Calculated properties

According to r2SCAN+rVV10, the band of the scissor of SiH2 bonded to N and O (one mode per cell) at the reacting site after the step O-SiMe3* + SiH2(NEt2)2 → O-SiH2(NEt2)* + SiMe3(NEt2) (earlier: SiMe3(NMe2) binds at O-H and loses NMe2 as HNMe2) on α-cristobalite SiO2(101) surface with 4.9 single silanol groups per nm² (1.6 nm² supercell) (remark: such values missed their lab check in r2SCAN+rVV10; the product may have lower forms) has a ν̃_harm of 971 cm-1.

At the r2SCAN+rVV10 level, the band of the symmetric Si-Cl stretch of Cl bonded to Si (mixed with the motion of the slab's own bonds; Ge-Si stretch of Si bonded to three Cl and Ge; the lower in wavenumber of 2 such; one mode per cell) at the reacting site after the step SiHCl3(g) → SiCl3* + H* (at the two atoms of one dimer (bare Si and bare Ge)) on silicon (001) (clean, 2x1 reconstruction) (2.4 nm² supercell) (remark: the product may have lower forms; less sure, as it couples to atoms that were held) shows a ν̃_harm of 312 cm-1 and a harmonic frequency with H replaced by D of 308 cm-1.

According to PBEsol, the band of the symmetric N-H stretch of NH2 bonded to Si (the lower in wavenumber of 2 such; one mode per cell) at the reacting site after the step N-H* + SiMe3(NMe2) → N-SiMe3* + HNMe2 on amorphous Si3N4 with 4.3 NH2 and 4.3 NH per nm² (1.2 nm² cell) (remark: such values missed their lab check in r2SCAN+rVV10; one small patch, and a learned potential made the glass; the product may have lower forms) has a ν̃_harm of 3368 cm-1.